First-principles data

orthorhombic CuIn2Si2N5 (Pnma) by r2SCAN meta-GGA -> crystallographic density Dx 5.59 g/cm^3, E_hull (compound itself excluded from the hull) 68 meV per atom, cohesion energy 4.77 eV atom⁻¹
tetragonal Fe4Al5 (P4/m) by r2SCAN meta-GGA -> crystallographic density Dx 4.94 g/cm^3, E_hull (compound itself excluded from the hull) 60 meV per atom, cohesion energy 4.26 eV atom⁻¹, density of states at the Fermi energy 0.48 per eV per atom